Calculated properties

[r²SCAN] Ba9As2Se6 (Cmcm, orthorhombic): formation energy = -2.05 eV per atom
[r²SCAN] SiO2 (C2): formation energy = -3.01 eV per atom; vs expt.: SiO2 (alpha, P3121): formation enthalpy -910.94 kJ/mol (298 K)